{"compound": "tetragonal LiPd2Tl", "space_group": "I4/mmm, #139", "system": "point defect In_Tl, 1 out of 8", "method": "LAK", "density of electronic states g(E) within roughly 0.4 eV on either side of the Fermi level [states/eV per atom]": 0.264}
{"compound": "beta-NiAl", "method": "DFT-r2SCAN", "density of electronic states g(E) within roughly 0.4 eV on either side of the Fermi level [states/eV per atom]": 0.410}
{"compound": "NbVO4", "space_group": "F222", "method": "SCAN", "density of electronic states g(E) within roughly 0.4 eV on either side of the Fermi level [states/eV per atom]": 0.259, "spin polarisation in the vicinity of the Fermi level [%]": 81.99, "maximum local spin moment [μ_B]": 1.742}
{"compound": "ZrTiN2", "space_group": "Cmmm", "system": "neutral Zr vacancy (site 1 of 2), 32-atom cell", "method": "DFT-PBEsol", "density of electronic states g(E) within roughly 0.4 eV on either side of the Fermi level [states/eV per atom]": 0.358}
{"compound": "hexagonal Ag3Sn", "space_group": "P-6m2, #187", "system": "point defect Bi_Sn, 25% Bi substitution", "method": "r²SCAN+D3(BJ)", "density of electronic states g(E) within roughly 0.4 eV on either side of the Fermi level [states/eV per atom]": 0.290}
{"compound": "TiGeSi", "space_group": "F222", "method": "AM05", "density of electronic states g(E) within roughly 0.4 eV on either side of the Fermi level [states/eV per atom]": 0.362}
{"compound": "4H hexagonal Ag", "system": "point defect Pt_Ag (site 2 of 2), 25% Pt substitution", "method": "revPBE", "density of electronic states g(E) within roughly 0.4 eV on either side of the Fermi level [states/eV per atom]": 0.361}
{"compound": "trigonal Bi8TeSe3", "space_group": "P3m1, #156", "system": "point defect Sb_Bi (site 6 of 8), 1 out of 32", "method": "r²SCAN+D3(BJ)-ATM", "density of electronic states g(E) within roughly 0.4 eV on either side of the Fermi level [states/eV per atom]": 0.410}
{"compound": "tetragonal Mn2Sb", "method": "optB88-vdW", "remark": "not the ground state", "density of electronic states g(E) within roughly 0.4 eV on either side of the Fermi level [states/eV per atom]": 0.899, "spin polarisation in the vicinity of the Fermi level [%]": -25.47, "maximum local spin moment [μ_B]": 3.645, "experiment": "ordered moment = 3.9 μB (Cu2Sb type, for Mn, Mn2 site, antiparallel to Mn1)"}
{"compound": "MoSiC2", "space_group": "P63mc", "method": "r²SCAN+rVV10", "remark": "doubtful: the average over energy may be far from the value at the Fermi level itself, and can even change the other way", "density of electronic states g(E) within roughly 0.4 eV on either side of the Fermi level [states/eV per atom]": 0.469}
{"compound": "tetragonal Fe2As", "space_group": "P4/nmm, #129", "system": "neutral point defect V_Fe (12-fold site), 24-site supercell", "method": "DFT-PBE", "density of electronic states g(E) within roughly 0.4 eV on either side of the Fermi level [states/eV per atom]": 1.023, "spin polarisation in the vicinity of the Fermi level [%]": -46.79, "net spin magnetization integrated over the cell [μ_B]": 26.41, "maximum local spin moment [μ_B]": 2.522}
{"compound": "WNbS2Se2", "space_group": "P3m1", "method": "DFT (LDA)", "remark": "doubtful", "density of electronic states g(E) within roughly 0.4 eV on either side of the Fermi level [states/eV per atom]": 0.389}